DFT results

Calculations on AlN (space group F-43m) (at 3 GPa) with GW (G₀W₀@PBEsol) yield a calculated band gap of 4.8 eV. In the lab, AlN (zincblende, F-43m) at ambient pressure shows a band gap of 5.4 eV (indirect).